At the r2SCAN meta-GGA level, monoclinic Ba₂GeSi₃O₁₀ (P2₁) shows a frequency of the strongest IR mode of 936 cm-1, an intensity of the strongest IR band of 1249 km/mol, a sum of IR intensities of 10244 km/mol and a maximum polar-mode LO frequency ωLO of 1144 cm-1.